Calculated properties

Compound & Space group & System & Theory & Remark & Result \\
\hline
Hf$_{0.5}$Zr$_{0.5}$O$_2$:Ho (Pca2₁, 18.8% cation-site substitution, 4.69% of O sites vacant for charge balance) & - & no applied stress, one SQS realization with cell contents Hf$_{13}$Zr$_{13}$Ho$_6$O$_{61}$ & DFT-LDA & not checked against measurements; the polar phase is strongly distorted; a more distorted form of the stress-free polar phase is lower & average high-frequency dielectric constant ε$_∞$ 5.10 \\
amorphous In-Ga-Zn oxide (In:Ga:Zn = 3:2:1) & - & H atom (neighbours Ga at 1.64 Å (which has 3 O), In at 2.29 Å (5 O); nearest O at 2.60 and 2.70 Å) at an O vacancy holding two H (charge +2; as one H on metal and a hydroxyl; the missing O was bonded to 2 In and 2 Ga; nearest metals Ga at 1.7 Å, In at 2.3 Å, In at 2.4 Å, Ga at 2.6 Å and In at 3.5 Å) & r2SCAN meta-GGA & such values missed their lab check, which had only other elements; a learned potential made the glass & quadrupolar coupling C_Q(²H) 0.057 MHz; η (EFG) 0.29 \\
gallium arsenide & - & copper incorporated on the gallium sublattice paired with silicon incorporated on the arsenic sublattice (Cu$_{Ga}$–Si$_{As}$), charge-state-specific ground-state geometry & r2SCAN meta-GGA & the pair may not be bound & algebraically smallest eigenvalue of P$_{ij}$, the elastic dipole tensor, in the -2 charge state with E$_F$ at the valence-band edge (positive if the crystal expands) -6.9 eV; intermediate principal component of the defect elastic dipole in charge state -2, Fermi energy at the valence-band maximum, positive for a defect that expands the host -0.3 eV; largest principal value of the elastic dipole tensor in charge state -2 with the Fermi level at the VBM (positive for lattice expansion) -0.3 eV \\
gaseous TiH(iPr)3 & - & name: hydridotriisopropyltitanium & binary-encounter-Bethe (BEB) theory on G0W0 levels//ωB97X-D3(BJ) & not checked against measurements & total electron ionization cross section at 70 eV 32.7 Å²; total electron ionization cross section at 100 eV 31.6 Å²; total electron ionization cross section at 200 eV 24.7 Å²; total electron ionization cross section at 500 eV 14.3 Å²; total electron ionization cross section at 1000 eV 8.65 Å² \\
gaseous Rh(EtCp)2 & - & name: bis(ethylcyclopentadienyl)rhodium & G0W0@ωB97X-D3(BJ)//ωB97X-D3(BJ) & not checked against measurements & E$_B$ of occupied level 1 (numbered from the HOMO, degenerate levels grouped) 4.8 eV; E$_B$ of occupied level 2 (numbered from the HOMO, degenerate levels grouped) 7.7 eV; E$_B$ of occupied level 3 (numbered from the HOMO, degenerate levels grouped) 8.0 eV; E$_B$ of occupied level 4 (numbered from the HOMO, degenerate levels grouped) 8.1 eV; E$_B$ of occupied level 5 (numbered from the HOMO, degenerate levels grouped) 8.2 eV; E$_B$ of occupied level 6 (numbered from the HOMO, degenerate levels grouped) 8.3 eV \\
cubic ordered Ga$_{0.875}$Al$_{0.125}$As & F$\bar{4}$3m, cubic & niobium incorporated on the gallium sublattice (Nb$_{Ga}$), ordered alloy, Wyckoff position 4a, coordinated by 4 As at an average distance of 2.46 Å & HSE06 hybrid DFT & - & nearest-neighbour Nb–As distance, charge state +1 2.50 Å; distance of the Nb atom from the lattice site, charge +1 0.08 Å; nearest-neighbour Nb–As distance, charge state 0 2.52 Å; distance of the Nb atom from the lattice site, charge 0 0.04 Å \\
Mg diffusion along the Cu(111)/N-terminated TiN(111) coincidence interface & - & lattices matched 4:3 by surface cells, in-plane rotation 30°, TiN lattice strained to fit by -2.4% and -2.4% & r2SCAN meta-GGA & this method missed its lab check; an idealized interface & segregation energy, E$_{seg}$, with respect to the most stable bulk site in Cu (negative for attraction) -1.10 eV \\
CuAu-type In$_{0.5}$Ga$_{0.5}$As & - & sulfur incorporated on the arsenic sublattice paired with hydrogen at an interstitial site (S$_{As}$–H$_{i}$), alternating In and Ga (001) layers (actual alloy largely disordered), q = 0, point group Cs & r2SCAN meta-GGA & - & bond length r(H–Ga) at the defect centre (64-site cell, one-point Brillouin-zone sampling) 1.610 Å; bond length r(S–Ga) at the defect centre (64-site cell, one-point Brillouin-zone sampling) 2.373 Å; net spin magnetic moment 0 μ_B \\
theta-alumina & - & hydrogen at an interstitial site paired with hydrogen at an interstitial site (H$_{i}$–H$_{i}$), charge -1, spin 1/2, about C1 symmetry, nucleus: O with 3 Al at 1.76 to 1.83 Å, 2.53 Å from the atom with the most spin & r²SCAN on HSE06 geometries & this charge is never the stable one; in a test radical the isotropic part was over 25% off the all-electron value & ¹⁷O A$_{iso}$ -33.6 MHz; anisotropic ¹⁷O hyperfine coupling constant b (A∥ = a + 2b) -6.69 MHz \\
bixbyite indium oxide & Ia$\bar{3}$, cubic & magnesium incorporated on the indium sublattice paired with magnesium incorporated on the indium sublattice (Mg$_{In}$–Mg$_{In}$), charge 0, on the In site with 6 O at 2.13 to 2.23 Å, atom: O with 1 O at 1.52 Å, 1 Mg at 2.06 Å and 2 In at 2.38 to 2.39 Å, 2.1 Å from the defect & r²SCAN ΔSCF & such values missed their lab check & ΔE$_B$(O 1s) relative to the perfect crystal 2.08 eV; initial-state contribution to the O 1s core-level shift relative to the perfect crystal 1.83 eV; core-hole screening component of the oxygen 1s XPS chemical shift vs. the defect-free crystal 0.25 eV \\
germanium & - & substitutional bismuth paired with substitutional phosphorus (Bi$_{Ge}$–P$_{Ge}$), at the measured lattice, charge +1, spin 1/2, about Cs symmetry, nucleus: Ge with 4 Ge at 2.43 to 2.44 Å, 3.76 Å from the atom with the most spin, mean of 2 alike & DD-PBE0 on HSE06 geometries & this charge is never the stable one & integrated spin magnetization in the atom's Voronoi volume 0.012 electrons \\
α-cristobalite SiO$_2$(101) slab bearing 4.9 single silanols (≡Si-OH) per square nanometer of surface & - & band of the O-H stretch of OH bonded to Ge (one mode per cell) at the reacting site after the step Ge-O-H* + HfCl4 → Ge-O-HfCl3* + HCl (earlier: GeCl4 binds at O-H and loses Cl as HCl, then H2O replaces the grafted group's Cl with OH, releasing HCl (three times)), 1.6 nm² per periodic cell & DFT (PBEsol) & the product may have lower forms & mean bond length ⟨r⟩ of the stretching bonds 0.977 Å \\
hydroxylated (0001) slab of hexagonal La$_2$O$_3$ (OH coverage: 10.0 nm⁻²) & - & O atom (bonded to H and C, and to La of the surface; donating an H bond to O) of intact adsorbed MeOH, areal coverage of 0.83 per square nanometer & PBEsol ΔSCF on r²SCAN+rVV10 geometries & its lab check passed, but had no case like this; one of several forms of this termination; the surface is metastable, as it has a lower form; the substrate's O line converged slowly; a bond of the surface opens; a little less sure, as it converged slowly & O 1s binding energy shift relative to the substrate peak 4.05 eV \\
4H-silicon carbide & - & aluminum incorporated on the silicon sublattice paired with chlorine incorporated on the carbon sublattice (Al$_{Si}$–Cl$_{C}$), 4H polytype, charge +1, spin 1/2, on the hexagonal site of C and the hexagonal site of Si, about Cs symmetry, nucleus: Al with 3 C at 1.91 Å and 1 Cl at 2.30 Å, part of the defect, 3.88 Å from the atom with the most spin & PBEsol on HSE06 geometries & the isotropic part lacks core polarization & isotropic component of the aluminum-27 hyperfine interaction 1.51 MHz; ²⁷Al dipolar hyperfine coupling b (A$_∥$ = a$_{iso}$ + 2b) 0.10 MHz \\
(2×1)-reconstructed Si$_{0.5}$Ge$_{0.5}$(100) surface with each dimer atom terminated by one chlorine atom & - & etch step (*Si)2SiCl2 + HCl(g) → (*Si)SiCl3 + *SiH (HCl breaking the Si-Si back bond; once the site has reacted with 1 HCl), Si site, nearest neighbors before the step: Cl 2.06 Å, Cl 2.07 Å, Si 2.36 Å, Si 2.38 Å, bond broken: 2.38 Å, cell area: 1.22 nm² & HSE06-D3(BJ)//r²SCAN+rVV10 & not checked against measurements; includes the strain of a crowded layer; one random arrangement of the alloy & reactant adsorption energy (negative if bound) -0.18 eV; ΔE$_{rxn}$ (separated reactants → product, best site found) -0.60 eV \\
HCOOH* → HCO* + OH* elementary step on molybdenum (321) with 1.8 acac ligands per square nanometre & - & 1.67 nm² cell, acac: acetylacetonate & rev-vdW-DF2 & not checked against measurements; the layer has a lower arrangement that the search missed & reaction energy E$_{rxn}$, non-interacting separate adsorbates -1.82 eV \\